Calculated properties

[HSE] HgMnO3 in #148, neutral O monovacancy, 40-atom cell: calculated largest eigenvalue gap in the neighborhood of the Fermi level = 1.339 eV, calculated E_LUMO − E_HOMO = 1.339 eV, total spin magnetic moment of the cell = 0.000 μ_B, highest spin magnetic moment among all atomic sites = 2.870 μ_B
[MACE-MPA-0 (machine-learned potential)] Zn2Sn2PSb3 in #5, Ga at the Zn position, 1 in 8: energy of substitution = -0.1 eV